First-principles data

YLa₃Te₆ (#14) by r2SCAN+rVV10 shifted to the HSE06 gap => theoretical absorption onset relative to the band gap 0.45 eV, direct absorption onset at α = 10 μm⁻¹ 2.43 eV, direct contribution to the absorption coefficient at 589 nm 0.75 per μm, maximum theoretical PV efficiency for a 0.5-micrometer-thick absorber (direct absorption only) 15.6 %